Simulation summary

- zirconium adatom on molybdenum (100): DFT-PBEsol distance to the nearest Mo atom (at its lowest site) 2.68 Å, height above the clean surface's outermost atom (at its lowest site) 1.58 Å, Bader charge (at its lowest site) 0.55 e, magnitude of its Hirshfeld spin moment (at its lowest site) 0.00 μB